Computed values

Task: estimate the transition-state theory on r2SCAN+rVV10 result for the reaction O-H* + Ru(EtCp)2 → O-Ru(EtCp)* + EtCpH (Ru(EtCp)2 = bis(ethylcyclopentadienyl)ruthenium) on OH-terminated wurtzite ZnO(0001) with a bridging hydroxyl density of 5.6 nm⁻² (1.08 nm² supercell, gas pressure 10 Pa) (remark: this method missed its lab check on sticking probabilities; a higher saddle may lie on the way; the polar slab has an unscreened field).
Answer: Arrhenius activation energy of the reaction from the adsorbed state (250 °C) 1.76 eV, log10 of the prefactor of the reaction from the adsorbed state in s⁻¹ (250 °C) 12.4, log10 of the rate constant of the reaction from the adsorbed state in s⁻¹ (250 °C) -4.6, log10 of the reverse rate constant in s⁻¹ (250 °C) 9.3 and log10 of the reaction probability per collision (250 °C) -13.3

Task: estimate the transition-state theory on optB88-vdW//r2SCAN+rVV10 result for the reaction O-H* + HfCl4 → O-HfCl3* + HCl at a full inhibitor layer of butanethiol (bound by BuSH + OH* → C4H9S* + H2O; 5.8 per nm²), less one molecule per cell, on hydroxylated hexagonal La₂O₃(0001) (10.0 OH/nm²) (1.20 nm² supercell, gas pressure 10 Pa) (remark: not checked against measurements; from a constrained structure, not a true saddle; the slab has a lower form; the surface has many forms, and lower ones may exist; the true top may be higher; with estimated vibrations).
Answer: Arrhenius activation energy of the reaction from the adsorbed state (250 °C) 0.69 eV, log10 of the rate constant of the reaction from the adsorbed state in s⁻¹ (250 °C) 5.6 and log10 of the reaction probability per collision (250 °C) -4.7

Q: What does transition-state theory on r2SCAN+rVV10 give for the reaction [C5HF6O2]* + Mo(CO)6 → [C5HF6O2]Mo(CO)5* + CO at a full inhibitor layer of hexafluoroacetylacetone (enol) (bound by Hhfac → C5HO2F6* + ½ H2; 2.8 per nm²) on clean TiN(100) surface (1.78 nm² supercell, gas pressure 10 Pa) (remark: not checked against measurements; from a constrained structure, not a true saddle; its electronic state is in doubt; with estimated vibrations)?
A: The Arrhenius activation energy of the reaction from the adsorbed state (250 °C) is 4.51 eV, the log10 of the prefactor of the reaction from the adsorbed state in s⁻¹ (250 °C) is 10.6 and the log10 of the rate constant of the reaction from the adsorbed state in s⁻¹ (250 °C) is -32.8.

Task: estimate the transition-state theory on r2SCAN+rVV10 result for the reaction O-H* + Ru(EtCp)2 → O-Ru(EtCp)* + EtCpH (Ru(EtCp)2 = bis(ethylcyclopentadienyl)ruthenium) at a full inhibitor layer of aniline (bound by aniline + OH* → C6H6N* + H2O; 4.3 per nm²), less one molecule per cell, on amorphous InGaZnO₄ surface with an OH density of 6.9 nm⁻² (1.16 nm² supercell, gas pressure 10 Pa) (remark: not checked against measurements; a spectator ligand has slipped on or left its metal; an upper limit; crowded by its periodic images; from a constrained structure, not a true saddle; one patch of a glass that a learned potential made; the slab has a lower form; with estimated vibrations).
Answer: Arrhenius activation energy of the reaction from the adsorbed state (250 °C) 3.43 eV, log10 of the prefactor of the reaction from the adsorbed state in s⁻¹ (250 °C) 12.7 and log10 of the rate constant of the reaction from the adsorbed state in s⁻¹ (250 °C) -20.4

Task: estimate the transition-state theory on r2SCAN+rVV10 result for the reaction [C4H9S]* + HfCl4 → Cl* + [C4H9S]HfCl3 at a full inhibitor layer of butanethiol (bound by BuSH → C4H9S* + ½ H2; 5.9 per nm²) on Cu (100), bare (1.01 nm² supercell, gas pressure 10 Pa) (remark: not checked against measurements; a higher saddle may lie on the way; from a constrained structure, not a true saddle; the true top may be higher; with estimated vibrations).
Answer: Arrhenius activation energy of the reaction from the adsorbed state (250 °C) 2.06 eV, log10 of the prefactor of the reaction from the adsorbed state in s⁻¹ (250 °C) 12.9, log10 of the rate constant of the reaction from the adsorbed state in s⁻¹ (250 °C) -6.9 and log10 of the reaction probability per collision (250 °C) -21.2

Task: estimate the transition-state theory on r2SCAN+rVV10 result for the reaction [C4H9O3P]H* + HfCl4 → [C4H9O3P]HfCl3* + HCl at a full inhibitor layer of butylphosphonic acid (bound by BuPO3H2 + OH* → PC4H10O3* + H2O; 1.4 per nm²) on model native oxide of W: a-WO₃, 4.1 OH nm⁻² (1.46 nm² supercell, gas pressure 10 Pa) (remark: not checked against measurements; an unconfirmed saddle; one patch of a glass that a learned potential made; with estimated vibrations).
Answer: Arrhenius activation energy of the reaction from the adsorbed state (250 °C) 0.42 eV, log10 of the prefactor of the reaction from the adsorbed state in s⁻¹ (250 °C) 13.0, log10 of the rate constant of the reaction from the adsorbed state in s⁻¹ (250 °C) 8.9 and log10 of the reaction probability per collision (250 °C) 0.0

Q: What does transition-state theory on HSE06-D3(BJ)//r2SCAN+rVV10 give for the reaction O-H* + AlHMe2 → O-AlMe2* + H2 (AlHMe2 = hydridodimethylaluminium) at a full inhibitor layer of (dimethylamino)trimethylsilane (bound by SiMe3(NMe2) + H* → SiC3H9* + C2H7N; 0.7 per nm²) on methylated amorphous SiO2 (a model of SiOCH), with 2.8 Si-CH3 and 1.4 OH per nm² (1.45 nm² cell, gas at 10 Pa) (remark: not checked against measurements; one patch of a glass that a learned potential made; the slab may have a lower form; with estimated vibrations)?
A: The Arrhenius activation energy of the reaction from the adsorbed state (250 °C) is 1.26 eV, the log10 of the rate constant of the reaction from the adsorbed state in s⁻¹ (250 °C) is 1.1, the log10 of the reverse rate constant in s⁻¹ (250 °C) is -3.6 and the log10 of the reaction probability per collision (250 °C) is -9.8.

Task: estimate the transition-state theory on r2SCAN+rVV10 result for the reaction Ge-H* + PH2(tBu) → Ge-PH(tBu)* + H2 (PH2(tBu) = (tert-butyl)phosphine) on H-passivated Ge(100)-2×1 with each dimer atom bonded to one H (1.28 nm² supercell, gas pressure 10 Pa) (remark: this method missed its lab check on sticking probabilities; with estimated vibrations).
Answer: Arrhenius activation energy of the reaction from the adsorbed state (250 °C) 1.78 eV, log10 of the prefactor of the reaction from the adsorbed state in s⁻¹ (250 °C) 11.9, log10 of the rate constant of the reaction from the adsorbed state in s⁻¹ (250 °C) -5.2, log10 of the reverse rate constant in s⁻¹ (250 °C) -6.2 and log10 of the reaction probability per collision (250 °C) -19.2

Q: What does transition-state theory on HSE06-D3(BJ)//r2SCAN+rVV10 give for the reaction Ru(PhEt)(Et-chd) → Ru(PhEt)* + Et-chd (Ru(PhEt)(Et-chd) = (1-ethyl-1,4-cyclohexadiene)(ethylbenzene)ruthenium) on model native oxide of Mo: a-MoO₃, 4.1 OH nm⁻² (1.46 nm² supercell, gas pressure 10 Pa) (remark: r2SCAN+rVV10 missed its lab check on sticking probabilities; a lower path may exist; an upper limit; from a constrained structure, not a true saddle; its electronic state is in doubt; one patch of a glass that a learned potential made; with estimated vibrations)?
A: The Arrhenius activation energy of the reaction from the adsorbed state (250 °C) is 1.03 eV, the log10 of the rate constant of the reaction from the adsorbed state in s⁻¹ (250 °C) is 3.2 and the log10 of the reaction probability per collision (250 °C) is 0.0.

Q: What does transition-state theory on rev-vdW-DF2//r2SCAN+rVV10 give for the reaction HfCl4 → HfCl3* + Cl* at a full inhibitor layer of butylsilane (bound by SiH3(nBu) → SiC4H10* + H2; 6.3 per nm²), less one molecule per cell, on Ru (0001), bare (1.57 nm² supercell, gas pressure 10 Pa) (remark: not checked against measurements; from a constrained structure, not a true saddle; the inhibitors move aside, over an unknown barrier; the reference layer relaxed to a lower form; the top may be a constrained point on the way into the layer; with estimated vibrations)?
A: The Arrhenius activation energy of the reaction from the adsorbed state (250 °C) is 2.61 eV, the log10 of the rate constant of the reaction from the adsorbed state in s⁻¹ (250 °C) is -12.8, the log10 of the reverse rate constant in s⁻¹ (250 °C) is 0.4 and the log10 of the forward rate per site in s⁻¹, ignoring the reverse reaction (250 °C) is -22.9.

Task: estimate the transition-state theory on optB88-vdW//r2SCAN+rVV10 result for the reaction N-H* + MoCl5 → N-MoCl4* + HCl on amorphous Si₂N₂O substrate exposing 1.7 NH₂, 3.4 OH and 3.4 NH sites per square nanometer (1.18 nm² supercell, gas pressure 10 Pa) (remark: r2SCAN+rVV10 missed its lab check on sticking probabilities; includes a surface proton's move; its edge-sharing tetrahedra may be unusually reactive; one patch of a glass that a learned potential made; the slab has a lower form; with estimated vibrations).
Answer: Arrhenius activation energy of the reaction from the adsorbed state (250 °C) 0.85 eV and log10 of the rate constant of the reaction from the adsorbed state in s⁻¹ (250 °C) 4.7

Task: estimate the transition-state theory on HSE06-D3(BJ)//r2SCAN+rVV10 result for the reaction O-H* + HfCl4 → O-HfCl3* + HCl at a full inhibitor layer of FC6H4NH2 (bound by FC6H4NH2 + OH* → C6H5NF* + H2O; 3.3 per nm²), less one molecule per cell, on amorphous HfO₂ surface with an OH density of 6.7 nm⁻² (1.19 nm² supercell, gas pressure 10 Pa) (remark: not checked against measurements; one patch of a glass that a learned potential made; with estimated vibrations).
Answer: Arrhenius activation energy of the reaction from the adsorbed state (250 °C) 1.79 eV, log10 of the rate constant of the reaction from the adsorbed state in s⁻¹ (250 °C) -4.2, log10 of the reverse rate constant in s⁻¹ (250 °C) 8.0 and log10 of the reaction probability per collision (250 °C) 0.0

Q: What does transition-state theory on rev-vdW-DF2//r2SCAN+rVV10 give for the reaction [C4H10O3P]H* + Hf(NMe2)4 → [C4H10O3P]Hf(NMe2)3* + HNMe2 (Hf(NMe2)4 = tetrakis(dimethylamido)hafnium) at a full inhibitor layer of butylphosphonic acid (bound by BuPO3H2 + OH* → PC4H10O3* + H2O; 4.5 per nm²), less one molecule per cell, on hydroxylated m-ZrO₂(-111), bridging OH coverage 4.5 nm⁻² (1.33 nm² supercell, gas pressure 10 Pa) (remark: not checked against measurements; the reference layer relaxed to a lower form; the top may be a constrained point on the way into the layer; with estimated vibrations)?
A: The Arrhenius activation energy of the reaction from the adsorbed state (250 °C) is 0.20 eV, the log10 of the rate constant of the reaction from the adsorbed state in s⁻¹ (250 °C) is 9.2 and the log10 of the reaction probability per collision (250 °C) is -3.5.

Q: What does transition-state theory on optB88-vdW//r2SCAN+rVV10 give for the reaction Si-H* + MoO2Cl2 → Si-Cl* + MoHO2Cl on H-passivated Si(100)-2×1 with each dimer atom bonded to one H (1.18 nm² supercell, gas pressure 10 Pa) (remark: r2SCAN+rVV10 missed its lab check on sticking probabilities; a lower, reacted state exists)?
A: The Arrhenius activation energy of the reaction from the adsorbed state (250 °C) is 0.97 eV, the log10 of the rate constant of the reaction from the adsorbed state in s⁻¹ (250 °C) is 2.8, the log10 of the reverse rate constant in s⁻¹ (250 °C) is 7.4 and the log10 of the reaction probability per collision (250 °C) is -9.7.

Q: What does transition-state theory on rev-vdW-DF2//r2SCAN+rVV10 give for the reaction C8H17S* + H2 → OctSH + H* at a full inhibitor layer of 1-octanethiol (bound by OctSH + OH* → C8H17S* + H2O; 4.5 per nm²) on amorphous Al₂O₃ surface with an OH density of 7.2 nm⁻² (1.11 nm² supercell, gas pressure 10 Pa) (remark: r2SCAN+rVV10 missed its lab check on layers' densities and losses; one patch of a glass that a learned potential made; the slab has a lower form)?
A: The Arrhenius activation energy of the reaction from the adsorbed state (250 °C) is 1.37 eV, the log10 of the rate constant of the reaction from the adsorbed state in s⁻¹ (250 °C) is -1.7, the log10 of the reverse rate constant in s⁻¹ (250 °C) is 6.4, the Arrhenius activation energy of desorption of the gaseous product (250 °C) is 0.83 eV, the log10 of the rate constant of desorption of the gaseous product in s⁻¹ (250 °C) is 11.3 and the log10 of the reaction probability per collision (250 °C) is -16.2.

Task: estimate the transition-state theory on r2SCAN+rVV10 result for the reaction HfCl4 → HfCl3* + Cl* at a full inhibitor layer of aniline (bound by aniline → C6H6N* + ½ H2; 2.4 per nm²) on Ta (110), bare (1.23 nm² supercell, gas pressure 10 Pa) (remark: not checked against measurements; an unconfirmed saddle; with estimated vibrations).
Answer: Arrhenius activation energy of the reaction from the adsorbed state (250 °C) 0.67 eV, log10 of the prefactor of the reaction from the adsorbed state in s⁻¹ (250 °C) 13.1, log10 of the rate constant of the reaction from the adsorbed state in s⁻¹ (250 °C) 6.7, log10 of the reverse rate constant in s⁻¹ (250 °C) 6.4 and log10 of the forward rate per site in s⁻¹, ignoring the reverse reaction (250 °C) 1.9

Task: estimate the transition-state theory on optB88-vdW//r2SCAN+rVV10 result for the reaction O-H* + HfCl4 → O-HfCl3* + HCl at a full inhibitor layer of 3-hexyne (bound by hexyne + H* → C6H11*; 2.8 per nm²) on OH-covered wurtzite CoO(0001) (5.7 bridging OH/nm²) as a model for the native oxide on Co (1.40 nm² supercell, gas pressure 10 Pa) (remark: not checked against measurements; from a constrained structure, not a true saddle; the true top may be higher; this method nearly closes the oxide's gap; with estimated vibrations).
Answer: Arrhenius activation energy of the reaction from the adsorbed state (250 °C) 0.80 eV, log10 of the rate constant of the reaction from the adsorbed state in s⁻¹ (250 °C) 4.0 and log10 of the reaction probability per collision (250 °C) -8.9

Task: estimate the transition-state theory on r2SCAN+rVV10 result for the reaction Hf(NMe2)4 → C8H23HfN4* + H* (by C-H scission; Hf(NMe2)4 = tetrakis(dimethylamido)hafnium) at a full inhibitor layer of butanal (bound by butanal → C4H7O* + ½ H2; 5.4 per nm²) on Pt (111), bare (1.67 nm² supercell, gas pressure 10 Pa) (remark: not checked against measurements; an unconfirmed saddle; the inhibitors move aside, over an unknown barrier; the reference layer relaxed to a lower form; with estimated vibrations).
Answer: Arrhenius activation energy of the reaction from the adsorbed state (250 °C) 1.41 eV, log10 of the prefactor of the reaction from the adsorbed state in s⁻¹ (250 °C) 9.2, log10 of the rate constant of the reaction from the adsorbed state in s⁻¹ (250 °C) -4.4 and log10 of the reaction probability per collision (250 °C) -18.5

Q: What does transition-state theory on optB88-vdW//r2SCAN+rVV10 give for the reaction [C6H6N]* + MoO2Cl2 → Cl* + [C6H6N]MoO2Cl at a full inhibitor layer of aniline (bound by aniline → C6H6N* + ½ H2; 3.0 per nm²) on Rh (111), bare (0.99 nm² supercell, gas pressure 10 Pa) (remark: not checked against measurements; an unconfirmed saddle; its electronic state is in doubt; r2SCAN+rVV10's magnetism here may be an artefact; with estimated vibrations)?
A: The Arrhenius activation energy of the reaction from the adsorbed state (400 °C) is 0.95 eV, the log10 of the rate constant of the reaction from the adsorbed state in s⁻¹ (400 °C) is 6.1, the log10 of the reverse rate constant in s⁻¹ (400 °C) is 11.4 and the log10 of the reaction probability per collision (400 °C) is -3.9.

Task: estimate the transition-state theory on ωB97M-V//r2SCAN+rVV10 result for the reaction N-H* + Y(MeCp)3 → N-Y(MeCp)2* + MeCpH (Y(MeCp)3 = tris(methylcyclopentadienyl)yttrium) on a-Si₃N₄ surface bearing 4.3 NH₂ groups and 4.3 NH groups per nm² (1.16 nm² supercell, gas pressure 10 Pa) (remark: r2SCAN+rVV10 missed its lab check on sticking probabilities; its edge-sharing tetrahedra may be unusually reactive; one patch of a glass that a learned potential made; the reference surface relaxed to a lower form; the slab has a lower form).
Answer: Arrhenius activation energy of the reaction from the adsorbed state (250 °C) 1.31 eV, log10 of the rate constant of the reaction from the adsorbed state in s⁻¹ (250 °C) 0.4, log10 of the reverse rate constant in s⁻¹ (250 °C) 6.0 and log10 of the reaction probability per collision (250 °C) -4.3

Q: What does transition-state theory on rev-vdW-DF2//r2SCAN+rVV10 give for the reaction Mo(NtBu)2(NMe2)* + H2 → MoH(NtBu)2* + HNMe2 on Cu2O(100) with 5.6 bridging OH per nm² (a model of copper's native oxide), carrying the product of O-H* + Mo(NtBu)2(NMe2)2 → O-Mo(NtBu)2(NMe2)* + HNMe2 (1.43 nm² supercell, gas pressure 10 Pa) (remark: not checked against measurements; a higher saddle may lie on the way; an approximate top, which may be no true saddle)?
A: The Arrhenius activation energy of the reaction from the adsorbed state (250 °C) is 0.86 eV, the log10 of the rate constant of the reaction from the adsorbed state in s⁻¹ (250 °C) is 2.2, the log10 of the reverse rate constant in s⁻¹ (250 °C) is 7.6 and the log10 of the reaction probability per collision (250 °C) is -11.0.

Task: estimate the transition-state theory on rev-vdW-DF2//r2SCAN+rVV10 result for the reaction Si-H* + RuCp2 → Si-Ru(C5H5)* + CpH (with further changes of bonds; RuCp2 = bis(cyclopentadienyl)ruthenium) on Si0.5Ge0.5(100)-(2×1), with one H on each dimer atom (1.22 nm² cell, gas at 10 Pa) (remark: this method missed its lab check on sticking probabilities; one random arrangement of the alloy).
Answer: Arrhenius activation energy of the reaction from the adsorbed state (250 °C) 1.64 eV, log10 of the rate constant of the reaction from the adsorbed state in s⁻¹ (250 °C) -3.0, log10 of the reverse rate constant in s⁻¹ (250 °C) 12.4 and log10 of the reaction probability per collision (250 °C) -15.2

Q: What does transition-state theory on optB88-vdW//r2SCAN+rVV10 give for the reaction MoCl5 → MoCl4* + Cl* at a full inhibitor layer of CF3C2H4SH (bound by CF3C2H4SH → C3H4SF3* + ½ H2; 6.1 per nm²) on bare W(110) (1.48 nm² cell, gas at 10 Pa) (remark: not checked against measurements; an inhibitor lifts off the surface, over an unknown barrier; from a constrained structure, not a true saddle; includes a rearrangement of the surface; the inhibitors move aside, over an unknown barrier; the top may be a constrained point on the way into the layer; with estimated vibrations)?
A: The Arrhenius activation energy of the reaction from the adsorbed state (400 °C) is 3.79 eV, the log10 of the rate constant of the reaction from the adsorbed state in s⁻¹ (400 °C) is -16.6 and the log10 of the reaction probability per collision (400 °C) is -31.1.

Q: What does transition-state theory on HSE06-D3(BJ)//r2SCAN+rVV10 give for the reaction Mo(CO)2(NO)* + H2 → MoH(CO)2(NO)* + H* (with that H on an atom that held the fragment) on amorphous TiO2 with 4.1 OH per nm², carrying the product of O-H* + Mo(MeCp)(CO)2(NO) → O-Mo(CO)2(NO)* + MeCpH (1.46 nm² supercell, gas pressure 10 Pa) (remark: not checked against measurements; one patch of a glass that a learned potential made; with estimated vibrations)?
A: The Arrhenius activation energy of the reaction from the adsorbed state (250 °C) is 0.95 eV, the log10 of the rate constant of the reaction from the adsorbed state in s⁻¹ (250 °C) is 5.0, the log10 of the reverse rate constant in s⁻¹ (250 °C) is 4.5 and the log10 of the forward rate per site in s⁻¹, ignoring the reverse reaction (250 °C) is -3.6.